DFT results

* LaSSe [Cm]: r2SCAN+D4 (remark: doubtful: it includes the strain energy of another functional's geometry) LaSe2–LaS2 mixing energy (Immm endmembers as reference) 16.35 meV atom⁻¹